First-principles data

compound; symmetry; case; method; remark; result
ZrRu4Al3; P4/mmm; -; r2SCAN; -; "lowest plasmon 21.46 eV; width of hyperbolic range 0.00 eV"
monoclinic Ti₂Ni₂IrPtGa₂; Pm; -; r2SCAN; -; "resistivity times mean free path along worst axis 26.0 ×10⁻¹⁶ Ω m²; spin polarisation of current -2 %"
trigonal sodium hexafluoroplatinate; P321; holes; HSE06 + SOC; The holes are so heavy that they may hop rather than move in bands, which the calculation assumes; "highest power factor over relaxation time (300 K) 0.16 ×10¹⁰ W/(m K² s); highest power factor over relaxation time (600 K) 0.084 ×10¹⁰ W/(m K² s); highest power factor over relaxation time (900 K) 0.059 ×10¹⁰ W/(m K² s)"
hexagonal Sc₂MnZn₃; P6₃/mmc; -; r²SCAN + SOC; -; "orbital moments (spins along c, Mn) 0.010 μB; orbital moments (spins along a, Mn) 0.007 μB"
tetragonal Ba₂ZnN₂; I4/mmm; nitrogen-on-zinc antisite defect, at the chemical potential limit most favorable to the defect; r²SCAN with HSE06 band edges; further charges may be stable; "formation energy with Fermi level at valence band top (charge +3) -0.79 eV; formation energy with Fermi level at valence band top (charge +2) 0.10 eV; formation energy with Fermi level at valence band top (charge +1) 0.84 eV"
triclinic zirconium titanate; P1; n-type conduction; HSE06 + SOC; The electrons are so heavy that they may hop rather than move in bands, which the calculation assumes; highest power factor over relaxation time (900 K) 11 ×10¹⁰ W/(m K² s)
orthorhombic Sc₄Bi₃Se; Cmmm; -; r²SCAN+rVV10; -; energy above hull 43 meV/atom
monoclinic Pd₂PtBi₄; C2/m; -; r²SCAN+rVV10; -; "field gradient Vzz (Pt) -6.87 ×10²¹ V/m²; field gradient's asymmetry (Pt) 0.56"